Computed values

compound & system & theory & remark & result \\
\hline
hydroxylated m-ZrO$_2$($\bar{1}$11), bridging OH coverage 4.5 nm⁻² & reaction O-H* + MoCl5 → O-MoCl4* + HCl at a full inhibitor layer of butanethiol (bound by BuSH + OH* → C4H9S* + H2O; 3.0 per nm²), 1.33 nm² supercell, gas pressure 10 Pa & transition-state theory on HSE06-D3(BJ)//r2SCAN+rVV10 & not checked against measurements; from a constrained structure, not a true saddle; with estimated vibrations & base-10 logarithm of the unimolecular rate constant from the adsorbed state in s⁻¹ at 400 °C 0.6 \\
amorphous Al$_2$O$_3$ with 7.2 OH/nm² & reaction [C5H7O2]* + MoOCl4 → Cl* + [C5H7O2]MoOCl3* at a full inhibitor layer of acetylacetone (enol) (bound by Hacac + OH* → C5H7O2* + H2O; 3.6 per nm²), 1.11 nm² supercell, gas pressure 10 Pa & transition-state theory on HSE06-D3(BJ)//r2SCAN+rVV10 & not checked against measurements; a higher saddle may lie on the way; an unconfirmed saddle; one patch of a glass that a learned potential made; the adsorbed precursor is ionized, so this holds only at about one per cell; the slab has a lower form; with estimated vibrations & base-10 logarithm of the unimolecular rate constant from the adsorbed state in s⁻¹ at 400 °C -11.6 \\
amorphous HfO$_2$ with 6.7 OH/nm² & reaction O-[C3H9Si]* + Hf(MeCp)2Me(OMe) → O-Hf(MeCp)2(OMe)* + [C3H9Si]Me (Hf(MeCp)2Me(OMe) = methoxo(methyl)bis(methylcyclopentadienyl)hafnium) at a full inhibitor layer of (dimethylamino)trimethylsilane (bound by SiMe3(NMe2) + H* → SiC3H9* + C2H7N; 2.5 per nm²), 1.19 nm² supercell, gas pressure 10 Pa & transition-state theory on optB88-vdW//r2SCAN+rVV10 & not checked against measurements; a higher saddle may lie on the way; a spectator ligand has slipped on or left its metal; an unconfirmed saddle; one patch of a glass that a learned potential made; with estimated vibrations & base-10 logarithm of the unimolecular rate constant from the adsorbed state in s⁻¹ at 250 °C -23.3 \\
bare (0001) face of ruthenium & reaction Ru(PhEt)(Et-chd) → Ru(PhEt)* + Et-chd* (Ru(PhEt)(Et-chd) = (1-ethyl-1,4-cyclohexadiene)(ethylbenzene)ruthenium) at a full inhibitor layer of bis(dimethylamino)dimethylsilane (bound by SiMe2(NMe2)2 → SiC6H17N2* + ½ H2; 1.9 per nm²), 1.57 nm² supercell, gas pressure 10 Pa & transition-state theory on rev-vdW-DF2//r2SCAN+rVV10 & not checked against measurements; a higher saddle may lie on the way; from a constrained structure, not a true saddle; the inhibitors move aside, over an unknown barrier; with estimated vibrations & base-10 logarithm of the unimolecular rate constant from the adsorbed state in s⁻¹ at 250 °C -17.4 \\
non-crystalline Si$_3$N$_4$ with 4.3 surface NH$_2$ and 4.3 surface NH per square nanometer & reaction ZrCl4 → ZrCl3* + Cl*, 1.16 nm² supercell, gas pressure 10 Pa & transition-state theory on optB88-vdW//r2SCAN+rVV10 & r2SCAN+rVV10 missed its lab check on sticking probabilities; its edge-sharing tetrahedra may be unusually reactive; one patch of a glass that a learned potential made; the slab has a lower form; with estimated vibrations & base-10 logarithm of the unimolecular rate constant from the adsorbed state in s⁻¹ at 250 °C 0.1 \\
amorphous SiO$_2$ with 4.1 OH/nm² & reaction [C5H15N2Si]* + Ru(tmm)(CO)3 → [C5H15N2Si]Ru(tmm)(CO)2* + CO (Ru(tmm)(CO)3 = tricarbonyl(trimethylenemethane)ruthenium) at a full inhibitor layer of tris(dimethylamino)(methyl)silane (bound by SiMe(NMe2)3 + H* → SiC5H15N2* + C2H7N; 1.4 per nm²), 1.45 nm² supercell, gas pressure 10 Pa & transition-state theory on ωB97M-V//r2SCAN+rVV10 & not checked against measurements; an unconfirmed saddle; one patch of a glass that a learned potential made; the slab has a lower form; with estimated vibrations & base-10 logarithm of the unimolecular rate constant from the adsorbed state in s⁻¹ at 250 °C -6.2 \\
amorphous Ta$_2$O$_5$ with 4.7 OH/nm² & reaction [C4H9S]* + Ru(tmm)(CO)3 → [C4H9S]Ru(tmm)(CO)2* + CO (Ru(tmm)(CO)3 = tricarbonyl(trimethylenemethane)ruthenium) at a full inhibitor layer of butanethiol (bound by BuSH + OH* → C4H9S* + H2O; 3.1 per nm²), 1.27 nm² supercell, gas pressure 10 Pa & transition-state theory on HSE06-D3(BJ)//r2SCAN+rVV10 & not checked against measurements; an unconfirmed saddle; one patch of a glass that a learned potential made; the slab has a lower form; with estimated vibrations & base-10 logarithm of the unimolecular rate constant from the adsorbed state in s⁻¹ at 250 °C -5.8 \\
amorphous WO3 with 4.1 OH per nm² (a model of tungsten's native oxide) & reaction O-[C3H9Si]* + MoCl5 → O-MoCl4* + [C3H9Si]Cl at a full inhibitor layer of (dimethylamino)trimethylsilane (bound by SiMe3(NMe2) + H* → SiC3H9* + C2H7N; 2.7 per nm²), 1.46 nm² cell, gas at 10 Pa & transition-state theory on HSE06-D3(BJ)//r2SCAN+rVV10 & not checked against measurements; a surface atom is drawn up, over an unknown barrier; an unconfirmed saddle; one patch of a glass that a learned potential made; with estimated vibrations & base-10 logarithm of the unimolecular rate constant from the adsorbed state in s⁻¹ at 400 °C -5.1 \\